First-principles data

With r²SCAN, we obtain for As2 Ca1 La1 Rh5 (P4/mmm) an average volume per atom of 17.8 A^3/atom. Calculations on Rb3KTl2Br6 (C2/m) with r2SCAN+rVV10 yield an average volume per atom of 37.8 A^3/atom. Calculations on Ba2Ti3Nb4O18 (P21/c) with r²SCAN yield an average volume per atom of 12.7 A^3/atom. Calculations on Ir1 Ni7 Pt4 (P3̄m1) with r²SCAN yield an average volume per atom of 12.8 A^3/atom. With r2SCAN+rVV10, we obtain for Ge1 I8 In3 Na3 (R3̄m) an average volume per atom of 38.4 A^3/atom. With r²SCAN, we obtain for Al3 Ir2 Ni1 Sc2 Ti1 (Amm2) an average volume per atom of 15.8 A^3/atom. Calculations on Ca3 Ga2 Rh7 (R3̄m) with r²SCAN yield an average volume per atom of 17.2 A^3/atom. With r²SCAN, we obtain for Ce3 Ni1 Pb2 Pt2 Sn1 (Amm2) an average volume per atom of 23.3 A^3/atom.